rev-vdW-DF2 predicts that HfTiSnS6 (hafnium titanium tin sulfide) (#8) has a directionally averaged hole effective mass (harmonic mean) of 0.747 m0, a median of the energy distribution of optical transitions of 3.202 eV and a HfSn2S6–HfTi2S6 mixing energy (C2/m endmembers as reference) of 18.21 meV/atom. DFT-PBEsol predicts that Cs2PbSn2Te4 (cesium lead tin telluride) (#12) has a directionally averaged hole effective mass (harmonic mean) of 0.440 m0.